rev-vdW-DF2//r2SCAN+rVV10 predicts that the etch step (*O)SiF3 + H2S(g) → *OH + SiF3(SH)(g) (H2S breaking the last Si-O back bond; once the site has reacted with 2 HF) on α-cristobalite SiO2(101) surface with 4.9 single silanols/nm² (1.63 nm² slab model) (remark: r2SCAN+rVV10 missed its lab check on barriers) has an activation barrier (from the adsorbed state) of 1.77 eV, a transition-state energy (relative to the separated reactants) of 1.29 eV and a reverse barrier (from the adsorbed products) of 1.08 eV.
HSE06-D3(BJ)//r2SCAN+rVV10 gives the reaction Si-H* + Si3H8 → Si-SiH(SiH3)2* + H2 on Si(100)-(2×1):H with one H per dimer atom (slab cell with a surface area of 1.18 nm²) (remark: r2SCAN+rVV10 missed its lab check on barriers) an activation barrier (from the adsorbed state) of 2.26 eV and a transition-state energy (relative to the separated reactants) of 1.59 eV.